Simulation summary

Compound; Symmetry; Theory; Result
K3PmTb2Se6; C2/m; r2SCAN+rVV10 shifted to the HSE06 gap; "zero-frequency electronic refractive index 2.29; clamped-ion dielectric permittivity ε(∞) 5.23; 589 nm refractive index 2.44; birefringence Δn at long wavelengths 0.132; birefringence at 589 nm 0.183; Abbe value 11"
TiAs2O7; P2_1/c; r2SCAN shifted to the HSE06 gap; "zero-frequency electronic refractive index 1.86; clamped-ion dielectric permittivity ε(∞) 3.45; 589 nm refractive index 1.90; birefringence Δn at long wavelengths 0.043; birefringence at 589 nm 0.048; Abbe value 28"
Rb2Sb4O11; C2/m; r2SCAN shifted to the HSE06 gap; "zero-frequency electronic refractive index 1.76; clamped-ion dielectric permittivity ε(∞) 3.10; 589 nm refractive index 1.79; birefringence Δn at long wavelengths 0.030; birefringence at 589 nm 0.032; Abbe value 38"
alpha-YSF; P4/nmm; r2SCAN shifted to the HSE06 gap; "zero-frequency electronic refractive index 2.31; clamped-ion dielectric permittivity ε(∞) 5.32; 589 nm refractive index 2.41; birefringence Δn at long wavelengths 0.184; birefringence at 589 nm 0.239; direct absorption edge (α = 1 μm⁻¹) 2.69 eV"
C14H17N3O3; P-1; r2SCAN+rVV10 shifted to the HSE06 gap; "zero-frequency electronic refractive index 1.81; clamped-ion dielectric permittivity ε(∞) 3.28; 589 nm refractive index 1.89; birefringence Δn at long wavelengths 0.437; birefringence at 589 nm 0.568; direct absorption edge (α = 1 μm⁻¹) 2.47 eV"
Ag2ScCl5; Cmcm; r2SCAN+rVV10 shifted to the HSE06 gap; "zero-frequency electronic refractive index 1.85; clamped-ion dielectric permittivity ε(∞) 3.41; 589 nm refractive index 1.89; birefringence Δn at long wavelengths 0.025; birefringence at 589 nm 0.031; Abbe value 26"
C5H2N2O6U; C2/c; r2SCAN+rVV10 shifted to the HSE06 gap; "zero-frequency electronic refractive index 1.82; clamped-ion dielectric permittivity ε(∞) 3.32; 589 nm refractive index 1.87; birefringence Δn at long wavelengths 0.231; birefringence at 589 nm 0.276; Abbe value 22"
MgV6O5F19; P1; r2SCAN+U+rVV10 shifted to the HSE06 gap; "zero-frequency electronic refractive index 1.85; clamped-ion dielectric permittivity ε(∞) 3.41; 589 nm refractive index 1.91; birefringence Δn at long wavelengths 0.149; birefringence at 589 nm 0.190; Abbe value 18"
AsPO5; P212121; r2SCAN shifted to the HSE06 gap; "zero-frequency electronic refractive index 1.73; clamped-ion dielectric permittivity ε(∞) 2.99; 589 nm refractive index 1.75; birefringence Δn at long wavelengths 0.011; birefringence at 589 nm 0.011; Abbe value 55"
NH4SmHP3O10; P-1; r2SCAN+rVV10 shifted to the HSE06 gap; "zero-frequency electronic refractive index 1.61; clamped-ion dielectric permittivity ε(∞) 2.60; 589 nm refractive index 1.62; birefringence Δn at long wavelengths 0.016; birefringence at 589 nm 0.017; Abbe value 80"
Li2CaCeCl8; P-1; r2SCAN+rVV10 shifted to the HSE06 gap; "zero-frequency electronic refractive index 1.77; clamped-ion dielectric permittivity ε(∞) 3.13; 589 nm refractive index 1.84; birefringence Δn at long wavelengths 0.085; birefringence at 589 nm 0.109; Abbe value 12"
Ba3AlAs3; Cmce; r2SCAN+rVV10 shifted to the HSE06 gap; "zero-frequency electronic refractive index 2.89; clamped-ion dielectric permittivity ε(∞) 8.34; 589 nm refractive index 3.39; birefringence Δn at long wavelengths 0.118; birefringence at 589 nm 0.058; direct absorption edge (α = 1 μm⁻¹) 1.40 eV"